DFT results

Formula & Symmetry & Method & Interband ε2 (0.5 eV) & Interband ε2 (0.75 eV) & Interband ε2 (1 eV) & Interband ε2 (1.25 eV) & Interband ε2 (1.5 eV) & Interband ε2 (2 eV) \\
\hline
Rh$_3$ZrGe$_2$ & #194 & r2SCAN & 36 & 25 & 28 & 21 & 22 & 15 \\
MgAg5Sb & P4/mmm & r2SCAN & 76 & 49 & 27 & 21 & 17 & 9.3 \\
AlNiZr$_2$ & #11 & r2SCAN & 71 & 50 & 36 & 30 & 24 & 21 \\
Zr$_3$MgO & #63 & r2SCAN & 33 & 28 & 31 & 30 & 26 & 22 \\